Crystal & Space group & Case & Functional & Remark & Result \\
\hline
hydroxylated α-Al2O3(0001) (15.3 bridging OH/nm²) & - & band of the C-C stretch of CH bonded to two C (mixed with the Si-C stretch of C bonded to two C and Si; bend of CH bonded to two C; the 3rd highest in wavenumber of 3 such; one mode per cell) at the reacting site after the step O-H* + SiPh(OMe)3 → O-SiPh(OMe)2* + MeOH, in-plane cell area of 1.4 nm² & rev-vdW-DF2 & such values missed their lab check in r2SCAN+rVV10; the product may have lower forms & harmonic normal-mode frequency 1108 1/cm \\
non-crystalline In-Zn oxide of metal composition In:Zn = 5:1 & - & O atom (of those within 4 Å) whose 1s level changes most at an O vacancy (charge +2) & r²SCAN with a full core hole & such values missed their lab check; a learned potential made the glass; some sites aren't minima in HSE06; some sites include a lasting rearrangement of the glass & site-averaged oxygen K-edge X-ray absorption centroid shift (34 sites, each referenced to the same atom without the defect) -0.07 eV; minimum signed shift among 34 sites of the O K-edge NEXAFS centroid from that of the same atom in the defect-free cell -0.77 eV; O K-edge absorption centroid shift relative to the same atom without the defect, maximum over 34 sites 0.81 eV; spread (1 s.d.) of the shift in the centre of gravity of the O K-edge absorption among 34 sites 0.34 eV; change in centroid energy of an atom's O K-edge absorption on introducing the defect, averaged over the 4 sites with a first coordination shell of 2 In and 1 Zn -0.06 eV; site-matched ΔEc of the O K edge relative to the pristine host, averaged over 7 sites bonded to 3 In 0.06 eV \\
wurtzite ZnO & P63mc & C on O's site, net spin 0 μB at charge +6 and 1 μB at charge +5, in a metastable form at charge +6 & HISS & one charge is never the lowest (negative U); an unsure charge correction; such values missed their lab check & Franck–Condon relaxation energy in charge state +6 after a vertical transition from charge state +5 1.71 eV \\
initially bare Ru(10-10), after adsorbing 6.5 S per nm² & - & 0.92 nm² cell & r²SCAN+rVV10 & r2SCAN+rVV10's magnetism here may be an artefact; this method missed its lab check on level shifts & WF 5.14 eV; ΔWF vs. unmodified surface 0.28 eV \\
TiSi2O6 glass & - & one NO molecule & transition-state theory on r²SCAN+rVV10 & not checked against measurements; a learned potential made the glass; the search can miss sites where the gas takes an electron or reacts; uncertain by an order of magnitude or more; a real film may be far more permeable; in some cells the top is approximate, as no saddle converged & log10 of the permeability coefficient in mol/(m·s·Pa) at infinite dilution and 200 °C, median over 5 simulation cells -23.5; log10 of the permeability coefficient in mol/(m·s·Pa) at infinite dilution and 400 °C, median over 5 simulation cells -21.2; log10 of the permeability coefficient in mol/(m·s·Pa) at infinite dilution and 900 °C, median over 5 simulation cells -18.5 \\
otherwise hydrogen-covered silicon (110) surface & - & reaction Br* + H* → HBr(g) (recombinative desorption) at two top atoms that face each other across a trough (Si-Br and Si-H), A = 1.25 nm² per surface cell & r²SCAN+rVV10 & this method missed its lab check on barriers; no saddle was found & activation barrier 3.17 eV \\
4-atom gold cluster on oxygen-covered Mo(110) (1/2 monolayer, three-fold hollows, 2×1) & - & energetically preferred 3D or upright adsorption geometry & r²SCAN+rVV10 & - & d_min(Au-Au) in the cluster 2.63 angstrom; d_min(Mo_surf) 2.71 angstrom; net Bader charge of the cluster -0.98 e; ms of the cluster (Hirshfeld, net) 0.0 μ_B; cluster–substrate binding energy excluding the relaxation of the detached cluster (positive = bound) 7.16 eV \\
2L CdI2 with antiparallel AbC-AcB stacking order & - & site order: bottom to top, uppercase = anion & HSE06 on r²SCAN+rVV10 geometries & not checked against measurements & valence-band maximum (VBM) aligned to the vacuum above the slab (at a fraction 0.18 of the Γ→M line) -6.904 eV; share of the VBM partial charge density in layer 1 from the bottom 53 %; share of the VBM partial charge density in layer 2 from the bottom 47 %; energy of the conduction band bottom at M with the top-side vacuum level set to zero -3.610 eV; share of the CBM partial charge density in layer 1 from the bottom 42 %; share of the CBM partial charge density in layer 2 from the bottom 58 % \\
gas-phase abstraction Si(CH3)3(N(CH3)2) + Br → Si(CH2)(CH3)2(N(CH3)2) + HBr & - & - & ωB97X-D3(BJ) & - & ΔS_rxn at 298 K and 1 bar 31.2 J/(mol K); ΔZPE of reaction -19.6 kJ/mol \\
tetragonal (P42/nmc) Hf0.75Zr0.25O2 with Ge on 3.12% of the cation sites & - & stress-free, one quasi-random Hf23Zr8GeO64 cell & HSE06 on r²SCAN+rVV10 geometries & the same calculation in r2SCAN+rVV10 missed its lab check & E − E_Pca2_1 32.4 meV per formula unit \\
amorphous InGaZnO_x (In/Ga/Zn molar ratio 2/1/3) & - & O atom (neighbours Zn at 2.05 Å (which has 4 O), Zn at 2.06 Å (4 O), In at 2.14 Å (6 O), In at 2.16 Å (6 O)), defect-free, melt-quenched sample 4, broadened by 1 eV, energy scale aligned to the experimental peak of ZnO & LAK with a full core hole on r²SCAN geometries & not checked against measurements; a learned potential made the glass & absolute height of the 1st of 3 peaks in the oxygen K-edge absorption spectrum 1.01 Mb; O K-edge XANES peak height (absolute cross section, 2nd of 3 peaks) 0.88 Mb; O K-edge absorption cross section at the 3rd of 3 peaks 0.47 Mb \\
gas-phase insertion Pt(MeCp)(CH3)3 + SiHCl → Pt(SiHClCH3)(MeCp)(CH3)2 & - & - & r²SCAN-D4//ωB97X-D3(BJ) & the same calculation in ωB97M-V missed its lab check on activation energies & 298 K activation enthalpy for the singlet channel measured from the separated-reactant asymptote -23.3 kJ/mol \\
Ge(111), with one H on each top Ge atom & - & band of the bend of GeH bonded to three Ge (10 modes per cell) at the reacting site before the step Ge-H* + MoO2Cl2 → Ge-MoO2Cl* + HCl, 1.2 nm² cell & DFT-PBEsol & not checked against measurements & IR intensity per cell with the field normal to the surface 0.0 km/mol \\
non-crystalline In-Zn oxide of metal composition In:Zn = 1:3 & - & Zn atom (bonded to 4 O; 3.67 Å from the defect) at an O vacancy holding one H (charge +1; as H on metal; the missing O was bonded to 4 Zn; nearest metals Zn at 1.9 Å, Zn at 2.0 Å, Zn at 2.1 Å, Zn at 2.7 Å and Zn at 3.4 Å) & LAK on r²SCAN geometries & such values missed their lab check; a learned potential made the glass & C_Q (e²qQ/h) of ⁶⁷Zn -13.5 MHz \\
O3* dissociation to O2* and O* on the Rh(111) surface at a Cp precoverage of 1.3 nm⁻² & - & in-plane cell area 1.57 nm² & harmonic transition-state theory on rev-vdW-DF2 & this method missed its lab check on clean surfaces' barriers; no saddle, as the path falls straight to the products; may be too fast, as any rise to the separated fragments isn't counted; a reactant or product has no intact minimum & lg(k_rev/s⁻¹) at 300 °C, site-normalised, unit coverages -6.3 \\
H at an interstitial site in amorphous In-Ti oxide (In:Ti = 5:1 at. ratio) & - & in charge state -1, bonded as H–O(In)2 with O–In distances 2.09, 2.13 Å, next O 1.72 Å from H & DFT-r2SCAN & a learned potential made the glass; this method's wavenumbers just missed their lab check & harmonic wavenumber of the O–H stretching mode 3234 1/cm; O-H bond length 0.987 angstrom; Bader net charge on hydrogen 0.62 e \\
Mg_Ru substitutional defect at the coincidence interface between RuAl(110) and O-terminated SiO2(0001) (α-quartz) & - & solute coverage 1 atom per 1.26 nm², 10:6 coincidence cell, 0° rotation, SiO2 strained 1.1% and -1% & DFT-r2SCAN & not checked against measurements; an idealized interface, with no sites tried inside the SiO2; the partner has distorted; may not be fully relaxed; the host has moments that may be an artifact; the interface was relaxed in a higher electronic state; the conductor would break within itself first; the fracture surfaces are metastable; the bare oxygen-rich face may have a lower form & surface segregation energy of a substitutional solute from bulk RuAl onto the RuAl fracture surface (< 0 when bound) -1.55 eV \\
hexagonal TaSi2 & P6_222 & sulfur hopping between interstitial positions, resting configuration: S substituting for Si, displaced Si atom pushed off its site, minimum-diffusivity direction within the (001) plane & r²SCAN+rVV10 + harmonic transition-state theory on rescaled r²SCAN geometries and vibrations & not checked against measurements; one saddle of the network is mostly a move of host atoms, with an assumed prefactor; most of the impurity would be trapped at vacancies, so a measured diffusivity would be lower; reaching this path from the most stable site may cost more & log₁₀ D (D in m²/s) at 100 °C -17.9; log₁₀ D (D in m²/s) at 400 °C -13.1; log₁₀ D (D in m²/s) at 800 °C -10.9; diffusion activation energy Q (from the slope of the Arrhenius plot at 400 °C) 0.79 eV; log10 of the diffusion pre-exponential factor D0 (m²/s) at 400 °C -7.1 \\
beta-Si3N4 & - & Ta(i) center, net spin moment: 2 μB for charge +3, 3 μB for charge +2 & DFT-HSE06 & - & mass-weighted lattice relaxation ΔQ between the +3 and +2 charge states 0.64 amu^½ Å; peak atomic displacement for the +3/+2 charge-state pair 0.05 angstrom \\
dissociation of adsorbed SiHCl3 into SiCl3* and H* on Si-terminated CoSi2(111) bearing 0.7 ⁱPr-DAD per nm² & - & 1.49 nm² cell, iPr-dad: 1,4-diisopropyl-1,4-diazabutadiene & RPBE//rev-vdW-DF2 & DFT didn't follow the whole path; the clean surface's cell may differ in width & change in transition-state energy from the clean surface, with both energies relative to the gas -0.01 eV \\
Al(N(CH3)2)(Cp)* → Al(Cp)* + N(CH3)2* on Al/Ir-terminated IrAl(110) & - & - & harmonic transition-state theory on r²SCAN+rVV10//rev-vdW-DF2 & the same calculation in rev-vdW-DF2 missed its lab check on barriers; an adsorbate's ring lies on the surface, and has nearly left its metal; the barrier may be far too high, as the path may not begin at the reactant's lowest pose & decadic logarithm of the forward rate coefficient in s⁻¹ at 200 °C -1.8; decadic logarithm of the forward rate coefficient in s⁻¹ at 300 °C 0.9; decadic logarithm of the forward rate coefficient in s⁻¹ at 400 °C 2.8 \\
hydrogenated amorphous silicon carbide (SiC:H) with 42% H (modelled as Si40C44H60) & - & reaction Si-C + HCl → Si-Cl + H-C of one molecule with one Si-C bond, at one 1.89 Å bond picked for a low product, with the attacked Si bonded to 4 C, and the leaving C to 1 H and 3 Si at angles of 84°, 113° and 116° to the bond & PBE0-D3(BJ) on r²SCAN+rVV10 geometries & the glass is a bond-switching model & calculated Eg (Γ point, unreacted cell without the molecule) 4.57 eV; calculated cell bandgap at the Γ point with the molecule adjacent, prior to reaction 4.55 eV; calculated supercell bandgap at the Γ point in the transition state 4.52 eV; calculated Γ–Γ gap of the periodic cell in the product configuration 4.63 eV \\
the second intermediate in the aqueous cleavage of the Si-Si bond of SiH2F-SiH3 (a cluster model of silicon) by NH2O⁻ & - & 3 further explicit waters, etchant at 1 mol/L, associative path; at this point: adduct & ωB97M-V/SMD//B3LYP-D4 & - & Si-Si Wiberg bond order (bond to the leaving group) 0.81; IAO charge on the central Si atom 1.03 e; intrinsic atomic orbital (IAO) charge of the departing silicon 0.17 e \\
trisilylamine adsorbed on hydroxylated monoclinic HfO2(-111), with 2.3 terminal OH, 2.3 bridging OH and 2.3 H2O per nm² & - & associative (non-dissociative) adsorption at 0.76 nm⁻² & ωB97M-V//r²SCAN+rVV10 & not checked against measurements & E_ads (negative for stable adsorption) -0.82 eV \\
F on O's site in amorphous Ga-Zn oxide (Ga:Zn = 5:1) & - & mean over sites & DD-PBE0 & a learned potential made the glass; not checked against measurements & trap depth Ec − Et (1+/1-) 0.46 eV \\
polar o-Hf0.75Zr0.25O2 with 6.25% of the cations replaced by Ge & - & at zero stress, one Hf23Zr7Ge2O64 SQS realization, spatially uniform switching, roles of polar and spacer layers exchanged & r²SCAN+rVV10 & - & mean anion–cation relative displacement 0.481 angstrom; effective anion charge averaged over the switching path -1.92 e \\
decomposition of CH4* to CH3* + H* over Al/Co-terminated CoAl(110) in the presence of coadsorbed AlCl (4.4 nm⁻²) & - & in-plane cell area 0.91 nm² & harmonic transition-state theory on RPBE//rev-vdW-DF2 & - & lg(k_rev/s⁻¹) at 300 °C, site-normalised, unit coverages 5.7; log10 of the reactive sticking probability at 300 °C, assuming no blocking by the layer -10.3 \\
Pt(111), with a quarter layer of O in fcc hollows (2×2) & - & C atom (in C10H9Ru; bonded to 2 C and Ru, and to Pt of the surface) of the adsorbed product of the step RuCp2 → C10H9Ru* + H* (RuCp2 dissociates at a C-H bond of a ring), coverage 0.94 per nm² & PBEsol ΔSCF on r²SCAN+rVV10 geometries & not checked against measurements; the program warned about the relaxation's electronic state; the product may have lower forms & C 1s core-level shift relative to C bonded to H, 2 C and Ru in gas-phase RuCp2 (adsorbate-free surface's work function added) 0.12 eV \\
a parallel bilayer of GaS sliding from AbbA BccB to AbbA CaaC stacking & - & under a vertical pressure of 1 GPa, sites lettered from the bottom, anions in capitals & rev-vdW-DF2 & not checked against measurements & shear domain wall energy (Frenkel-Kontorova model) 0.860 eV/nm; energy per unit length of a tensile strain soliton (FK model) 1.384 eV/nm; width of a tensile domain wall in the Frenkel–Kontorova model 5.52 nm \\
non-crystalline Ga-Zn oxide of metal composition Ga:Zn = 1:2 & - & Zn atom (bonded to 4 O at 1.90 to 2.07 Å), non-defective cell, melt-quench realization 5 & HSE06 on r²SCAN geometries & such values missed their lab check; a learned potential made the glass & C_Q (e²qQ/h) of ⁶⁷Zn 24.8 MHz \\
Ir(111) (clean surface) & - & C atom (bonded to 3 H and C; one of 4 alike) of intact adsorbed SiH2(NEt2)2, adsorption density 0.63 nm⁻² & r²SCAN ΔSCF on r²SCAN+rVV10 geometries & not checked against measurements; at best metastable, as a reacted form is lower & core-level C 1s binding-energy shift (relative to C bonded to 3 H and C in gaseous SiH2(NEt2)2, after adding the adsorbate-free surface's work function) -0.51 eV; initial-state part of the C 1s shift (relative to C bonded to 3 H and C in gaseous SiH2(NEt2)2, after adding the adsorbate-free surface's work function) 1.36 eV; final-state (screening) part of the C 1s shift (relative to C bonded to 3 H and C in gaseous SiH2(NEt2)2, after adding the adsorbate-free surface's work function) -1.87 eV \\
ligand-exchange pathway from RuOF4 + TiCl4 to RuOClF3 + TiCl3F in the gas phase & - & - & PBE0-D3(BJ)//ωB97X-D3(BJ) & not checked against measurements & ΔrH(298 K) -63.5 kJ/mol \\